At the DFT (r2SCAN) level, Chevrel-phase Mo6PbSe8 shows a nearest neighbours (Mo–Se) of 2.51 Å and a nearest neighbours (Pb–Se) of 2.93 Å.

At the DFT (r2SCAN) level, IrRuCo2 in I-4m2, #119 shows a mean Bader basin volume (Co) of 10.0 Å³, a mean Bader basin volume (Ru) of 13.8 Å³ and a mean Bader basin volume (Ir) of 16.2 Å³.

According to DFT (r2SCAN), Zr2Ti4In3N3 in C2/c has an electrons per atom (filled shells, Zr 4d) of 2.8, a band centre from the Fermi level (filled shells, Zr 4d) of -2.91 eV, an electrons per atom (filled shells, Ti 3d) of 2.7, a band centre from the Fermi level (filled shells, Ti 3d) of -2.47 eV, an electrons per atom (filled shells, In 5s) of 1.1 and a band centre from the Fermi level (filled shells, In 5s) of -6.04 eV.

According to r2SCAN+U, MnZn2Ac3O9 in P-3m1, #164 has a net magnetic moment of 0.27 μB per atom.